AlAs₅Ga₄ (I4̄m2, No. 119) | GFN1-xTB (tight binding) | bulk modulus 55 GPa
MnCoPtNi (Pmmm) | PET-OMat-S (machine-learned potential) | bulk modulus 119 GPa
AsClMg₂ (P3m1, No. 156) | PBE+D3(BJ) | bulk modulus 51 GPa
InPtRuSb (Cm, No. 8) | SevenNet-l3i5 (machine-learned potential) | bulk modulus 128 GPa